crystal  symmetry  case  method  remark  result  expt.
MnP (manganese phosphide)  -  (100) thin film, ≈8 Å thick, P → Te substitution at the outermost P sites  hybrid DFT (HSE06)  -  magnetic moment per atom 1.7 μB/atom  -
SnSiO4  Pnc2  -  MACE-MPA-0 (machine-learned potential)  -  Debye temperature (elastic) 483.9 K  -
cubic boron arsenide  F-43m  -  DFT-PBE  -  unit-cell edge length a 4.813 Å; calculated density 5.107 g/cm³; mean nearest-neighbour (NN) spacing 2.084 Å; shortest interatomic distance d_min 2.084 Å  a = 4.777 Å, density = 5.22 g/cm³ (zincblende, 300 K)
TiGe2 (titanium digermanide)  -  (001) thin film, ≈11 Å thick, Ti → Si substitution at the outermost Ti sites  DFT-PBE  -  density of states N(E) averaged over approximately EF ± 0.2 eV 0.408 states/eV per atom  -
Mg2Zn3Te5  R3m  -  PET-OMat-S (machine-learned potential)  -  average volume per atom 32 Å³/atom  -
Cr2Tl  I4/mmm  (100) surface, 7.6-Å-thick slab  DFT (r2SCAN)  doubtful  theoretical band gap 0.0 eV  -
YIn2N3  P-3m1  -  PET-MAD-S 1.6 (machine-learned potential)  -  heat of formation -0.6 eV atom⁻¹  -
TiW6  C2/m  (110) surface, 8.6-Å-thick slab  SevenNet-l3i5 (machine-learned potential)  -  surface energy σ 4.0 J/m2  -